Computed values

| formula | symmetry | theory | remark | result |
|---|---|---|---|---|
| CoSi on ZnS(001) | - | r2SCAN with HSE06 band edges | this method failed a lab check: a barrier's change between two contacts on one III–V crystal; this method failed a lab check: a barrier's change between two nitrides or other such compounds on Si or Ge | n-type SBH 1.51 eV; p-type SBH 1.85 eV |
| film of Al(100) on LiF(100) | - | r2SCAN+rVV10 with HSE06 band edges | this method failed a lab check: a barrier's change between two metals on one substrate | n-type SBH 6.21 eV; p-type SBH 5.64 eV |
| Pc Ag2ZnSiS4(010) on I4/mmm Bi2O2Te(101) | - | r2SCAN+rVV10 | - | ideal work of separation (W_sep) 0.532 J/m^2; closest atomic contact across the interface 2.52 angstrom; interfacial dipole 1.52 eV |
| hexagonal tungsten mononitride | P-6m2 | r²SCAN | - | net magnetization 0.0 μ_B/atom |
| LaB6(111)/MoN(11-20) stack | - | r2SCAN+rVV10 | - | ideal work of separation (W_sep) 2.73 J/m^2; closest atomic contact across the interface 1.53 angstrom; ΔΦ (film relative to the substrate) -0.172 eV |
| film of TiN(100) on BaHfN2(001) | - | r2SCAN+rVV10 with HSE06 band edges | this method failed a lab check: a barrier's change between two metals on one substrate | n-type SBH -0.409 eV; p-type SBH 2.55 eV |
| R-3m PtCoO2(0001) on Fd-3m Ca2Nb2O7(110) | - | r2SCAN+rVV10 | - | closest atomic contact across the interface 2.01 angstrom; interfacial dipole 0.919 eV |
| Mg(0001)/Na2S(111) stack | - | r2SCAN+rVV10 | - | closest atomic contact across the interface 2.60 angstrom; interfacial dipole 1.42 eV |
| TiO2(100) [P42/mnm]/Sr4P2O(001) heterojunction, fit 3 | - | r2SCAN+rVV10 with HSE06 band edges | - | hole barrier from the film into the substrate -2.66 eV; electron barrier from the substrate into the film -1.19 eV |
| monazite-type CaSO4 | P21/c | an optimally tuned hybrid | - | calculated E_gap 10.3 eV |
| film of Mo(110) on Y2SiO5(11-1) | - | r2SCAN+rVV10 with HSE06 band edges | this method failed a lab check: a barrier's change between two metals on one substrate | n-type SBH 2.04 eV; p-type SBH 4.52 eV |
| R-3m GeSb2Te4(0001) on F-43m CdSe(111)A | - | r2SCAN+rVV10 with HSE06 band edges | - | hole barrier from the film into the substrate 0.441 eV; electron barrier from the substrate into the film -0.721 eV |
| NdZn(111)/BaMg2P2(0001) stack | - | r2SCAN+rVV10 | - | closest atomic contact across the interface 2.48 angstrom; interfacial dipole 0.836 eV |
| Li(110)/Pt2Si3(0001) stack, fit 2 | - | r2SCAN+rVV10 | - | ideal work of separation (W_sep) 2.32 J/m^2; closest atomic contact across the interface 2.47 angstrom; ΔΦ (film relative to the substrate) -1.01 eV |
| Nb4V2Si5 | Ibam | r²SCAN | - | mass density 6.35 g/cm³; energy above the convex hull of competing phases -15 meV atom⁻¹; cohesion energy 5.99 eV/atom; D(E_F) 0.56 per eV per atom |
| Ti(0001)/Ag2BaGeS4(100) stack | - | r2SCAN+rVV10 | - | closest atomic contact across the interface 2.31 angstrom; interfacial dipole 0.0343 eV |
| P63/m AcBr3(10-10) on R-3m MgB9N(0001) | - | r2SCAN+rVV10 | - | ideal work of separation (W_sep) 0.482 J/m^2; closest atomic contact across the interface 2.53 angstrom; interfacial dipole -0.0486 eV |
| NiB(110)/Ca3WO6(10-1) stack | - | r2SCAN+rVV10 | this method failed a lab check: work of separation | ideal work of separation (W_sep) 1.57 J/m^2 |
| I4/mmm Pt2Si(101) on C2/m AlNbO4(001), fit 2 | - | r2SCAN+rVV10 | this method failed a lab check: work of separation | ideal work of separation (W_sep) 0.612 J/m^2 |
| film of Ti4O5(101) on CuBS2(101) | - | r2SCAN+rVV10 with HSE06 band edges | this method failed a lab check: a barrier's change between two metals on one substrate | n-type SBH 1.61 eV; p-type SBH 1.13 eV |
| WSe2 on Mo0.75W0.25Te2 | - | r2SCAN+rVV10 | - | interlayer binding energy 17.3 meV/Å^2; interlayer distance 3.73 angstrom; interfacial dipole 0.0433 eV |
| BiOCl(001)/Sr2Ta2O7(010) heterojunction | - | r2SCAN+rVV10 with HSE06 band edges | - | hole barrier from the film into the substrate -0.530 eV; electron barrier from the substrate into the film -1.52 eV |
| Al(100)/Cu2HgGeS4(001) stack | - | r2SCAN+rVV10 | - | closest atomic contact across the interface 2.51 angstrom; interfacial dipole -0.112 eV |
| Ag(100)/1L-WSi2N4 junction | - | r2SCAN+rVV10 | - | unrelaxed work of separation W_sep 0.430 J/m^2; interlayer distance 3.10 angstrom; WF of the contact 4.29 eV; vacuum level with the sheet relative to that without it -0.786 eV |